DFT results

Crystal & System & Theory & Wiberg bond order from Bi to the ligand's sulfuryl O & Smallest WBI between Bi and a coordinated water molecule & Highest WBI among the Bi–H2O bonds \\
\hline
[Bi(SO₄)(H₂O)₆]⁺(aq) & capped trigonal prismatic, singlet, ligand bound by 1 sulfuryl O; ligand, in any protonation state: sulfate & ωB97M-V/SMD//B3LYP-D4 with no outer waters & 0.40 & 0.18 & 0.30 \\